Computed values

DFT-PBEsol run on BiKSTe(112̄0) [R3m], 4.3 Å film finished: electron affinity = 2.60 eV